Simulation summary

[r²SCAN] C4H14Br2CoN2O6 (space group P2_1/c, #14): calculated band gap = 1.81 eV
[SevenNet-l3i5 (machine-learned potential)] Ru3CoPtNi intermetallic (space group P4mm, #99): elastic constant C44 = 102.7 GPa, Poisson's ratio (Hill average) = 0.359, longitudinal speed of sound in a polycrystal = 5.080 km/s, transverse speed of sound in a polycrystal = 2.381 km/s, elastic Debye temperature = 336.3 K